Simulation summary

reaction acac* → CH3C(O)CHC(CH2)O* + H* on Si-terminated NiSi2(111), acac: acetylacetonate / optB88-vdW//rev-vdW-DF2 (remark: the same calculation in rev-vdW-DF2 missed its lab check) / reaction barrier measured from the adsorbed reactant 0.56 eV
Al(CH₃)₂Cl(ads) + Ti(CH₃)Cl₃(ads) → Al(CH₃)₂Cl₂(ads) + Ti(CH₃)Cl₂(ads) on Al-terminated γ-TiAl(110) / rev-vdW-DF2 (remark: this method missed its lab check; the saddle is only one stage's, and another may be higher; DFT didn't follow the whole path) / activation barrier from reactants adsorbed at infinite separation 0.86 eV
additional ruthenium atom in the amorphous TaN matrix, largest-void insertion with ionic relaxation, mean of the per-site values / DFT-r2SCAN (remark: a learned potential made the glass) / Bader charge of Ru at the saddle point of the lowest-barrier hop -0.22 e / Bader volume of Ru at the transition state of the easiest hop 17.6 Å3 / μ(Ru) at the saddle point, lowest-barrier hop 0.1 μ_B / distance from Ru to its nearest atom at the easiest hop's saddle 2.08 Å
CrCp2 adsorbed on bare Cu(111), molecularly adsorbed at 1.14 per nm² / r2SCAN+rVV10 / total Bader charge summed over the adsorbate atoms, net of nuclear charge 0.33 e / adsorbate-induced work function change -1.97 eV / absolute net spin population of the adsorbate from Hirshfeld analysis 2.44 μ_B
aqueous equilibrium [LaF4(H2O)3]⁻ ⇌ [LaF4(OH)]²⁻ + 2 H2O + H⁺ / r2SCAN-D4/SMD//B3LYP-D4 with no outer waters and a literature proton hydration energy (remark: the same calculation in ωB97M-V/SMD missed its lab check; the method's mean absolute error on like measurements is 4.0 log units) / pKa value at 25 °C 16.9
bare Ir(111), C atom (bonded to 2 O and C, and to Ir of the surface) of intact adsorbed CF3COOH, coverage 0.98 per nm² / RPBE ΔSCF on r2SCAN+rVV10 geometries (remark: not checked against measurements) / ΔBE(C 1s) vs. C bonded to 2 O and C in CF₃COOH(g) after adding Φ of the adsorbate-free surface -4.24 eV
H-terminated Si(100)-(2×1) with one H per dimer atom, reaction Si-H* + MoCl5 → Si-Cl* + MoHCl4 (ligand's swap with surface hydrogen), periodic surface cell, 1.18 nm² / transition-state theory on HSE06-D3(BJ)//r2SCAN+rVV10 with a ωB97M-V cluster correction (remark: not checked against measurements) / common logarithm of the rate constant in s⁻¹ for the adsorbed reactant to cross the barrier at 300 °C 5.6 / common logarithm of the rate constant in s⁻¹ for the adsorbed reactant to cross the barrier at 400 °C 6.5
bare (0001) face of alpha-phase Al₂O₃, reaction Al* + CH3OH(g) → Al(OCH3)* + H* (on O) at a top Al atom (originally bonded to 3 O), 1.37 nm^2 surface supercell / RPBE//r2SCAN+rVV10 (remark: not checked against measurements) / reaction energy of the ligand's uptake -1.28 eV
moly disilicide [I4/mmm], Au diffusion by exchange with a vacancy, substitutional on the Mo site, paired with V_Mo / optB86b-vdW on r2SCAN geometries (remark: the same calculation in r2SCAN missed its lab check; may not be converged with the cell's size; an upper bound) / diffusion activation energy at constant vacancy concentration 5.49 eV
wurtzite-phase Al₀.₇₅Sc₀.₂₅N (0001) layer between two grounded Zr-terminated ZrB₂ (0001) contacts, 8 cation planes thick, ordered alloy with zigzag chains of the rarer cation, AlB2-type ZrB2 strained to fit the film, abrupt single-domain model, planes counted from the interface that the polarization points away from / r2SCAN+rVV10 (remark: not checked against measurements) / DOS(EF) of cation plane 7 0.0076 per eV per cation / DOS(EF) of cation plane 8 0.061 per eV per cation
α-AlF3(01-12) at its fivefold site, reaction AlBr* + F* + SiBr4(g) → AlBr2* + SiFBr3(g) at a top Al atom (originally bonded to 5 F), 1.92 nm² cell / RPBE//r2SCAN+rVV10 (remark: not checked against measurements; a state may be metastable) / reaction energy of the ligand's uptake 0.45 eV
3C-carborundum [F4̄3m], Mn dopant on a C site / DFT-HSE06 (remark: less sure for a partly filled d or f shell; this method missed its lab check) / (+2/+1) CTL above the VBM 1.55 eV / (+2/+1) CTL below the CBM 0.67 eV / (+1/0) CTL above the VBM 2.10 eV / (+1/0) CTL below the CBM 0.12 eV
aqueous conversion of [Hf(C3H6NO2)(OH)3(H2O)] (distorted octahedral, singlet, ligand bound by 1 amine N and 1 carboxyl O) to [Hf(C3H7NO2)(OH)4(H2O)] (octahedral, singlet, ligand bound by 1 carboxyl O, protonated at amine N), balanced by liquid water; ligand, in any protonation state: β-alaninate / ωB97M-V/SMD//B3LYP-D4 with no outer waters (remark: not checked against measurements) / ΔG° at 25 °C 6.1 kJ mol⁻¹
bare W(110), MoOCl4 adsorbed on a full inhibitor layer of acetic acid (bound by AcOH → C2H3O2* + ½ H2; 7.4 per nm²), less one molecule per cell,, 1.48 nm² cell / transition-state theory on rev-vdW-DF2//r2SCAN+rVV10 (remark: not checked against measurements; each molecule is taken to wait as the bound ion; the adsorbed precursor is ionized, so this holds only at about one per cell; with estimated vibrations) / Arrhenius E_des for intact molecular desorption at 400 °C 1.92 eV / log10 of the molecular desorption rate constant in s⁻¹ at 250 °C -2.0 / log10 of the molecular desorption rate constant in s⁻¹ at 400 °C 2.2 / log10 of the molecular desorption rate constant in s⁻¹ at 550 °C 4.8
dissociative electron ionisation of an isolated AsF₅ molecule giving neutral AsF₄, F⁺ and 2 outgoing electrons / CCSD(T)//ωB97X-D3(BJ) (remark: not checked against measurements) / thermodynamic threshold (T = 0 K) 21.89 eV
polar o-HfO₂ co-doped with cation-site Nb (3.12%) and anion-site N (1.56%), zero external stress, random alloy modelled by one Hf₃₁NbO₆₃N SQS / DFT-HSE06 (remark: not checked against measurements) / computed energy band gap (counting any defect levels) 4.74 eV